We ran r2SCAN meta-GGA on AgTi₄ intermetallic (I4/mmm, #139) (applied [100]–[001] shear of +3%) and found that its mean NN distance is 2.826 Å, its d_min(Ti–first shell) is 2.812 Å and its maximum first-shell bond length around titanium is 2.982 Å.

When Cu₂InAlS₄ (copper indium aluminum sulfide) (I-42m, #121) (uniaxial ε_[001] = -4.5%, ε⊥ = 0) is calculated with HSE06 hybrid DFT, the mean NN distance is 2.281 Å, the d_min(S–first shell) is 2.243 Å and the maximum first-shell bond length around sulfur is 2.455 Å.

When Ti₂Ir₂BiSb (titanium iridium bismuth antimonide) (P-4m2, #115) (fixed Hf₂Ir₂BiSb cell) is calculated with HSE06 hybrid DFT, the mean NN distance is 2.736 Å and the mean Ti-site bond distance (CN = 4) is 2.746 Å.

We ran r2SCAN+rVV10 on HfSn2Se5Te (Cm) (on the lattice of HfPt2Se5Te) and found that its mean NN distance is 2.666 Å and its mean Sn-site bond distance (CN = 6) is 2.701 Å.

We ran r2SCAN meta-GGA on stannite-type Cu₂HgGeS₄ (applied [001]–[110] shear of +3.38%) and found that its mean NN distance is 2.302 Å, its d_min(S–first shell) is 2.249 Å and its maximum first-shell bond length around sulfur is 2.584 Å.

We ran r2SCAN meta-GGA on ZrAu₂Ga intermetallic (Fm-3m, #225) (fixed ZrCu₂Ga cell) and found that its mean NN distance is 2.676 Å and its mean Au-site bond distance (CN = 8) is 2.676 Å.

We ran r2SCAN meta-GGA on magnesium orthosilicate (Cmc2₁, #36) ((001) biaxial strain, ε∥ = +2.4%, ε⊥ = 0) and found that its mean NN distance is 1.864 Å, its d_min(Mg–first shell) is 2.023 Å and its maximum first-shell bond length around magnesium is 2.131 Å.

We ran r2SCAN meta-GGA on niobium arsenide (R3m, #160) (fixed ZrAs cell) and found that its mean NN distance is 2.735 Å and its mean Nb-site bond distance (CN = 6) is 2.739 Å.

When MoGeSi (F222) (on the lattice of TiGeSi) is calculated with r2SCAN meta-GGA, the mean NN distance is 2.578 Å and the mean Mo-site bond distance (CN = 10) is 2.727 Å.

When TiNbSnC (titanium niobium tin carbide) (P-3m1, #164) (fixed TiNbGaC cell) is calculated with r2SCAN meta-GGA, the mean NN distance is 2.301 Å and the mean Sn-site bond distance (CN = 12) is 2.981 Å.

We ran r2SCAN meta-GGA on RaP₂O₆ (P-31m, #162) (fixed RaAs₂O₆ cell) and found that its mean NN distance is 1.907 Å and its mean P-site bond distance (CN = 6) is 1.790 Å.

We ran r2SCAN meta-GGA on InAl₂N₃ (indium aluminum nitride) (Cc, #9) (fixed GaAl₂N₃ cell) and found that its mean NN distance is 1.864 Å and its mean In-site bond distance (CN = 4) is 2.079 Å.